Within vdW-DF3-opt2, the neutral Nb$_{\mathrm{i}}$ defect in Y$_2$TaNbSi$_2$ [P$\bar{4}$m2] (supercell of 24 atoms) is found to have a density of states N(E) averaged over approximately E$_F$ ± 0.4 eV of 0.755 states/eV per atom.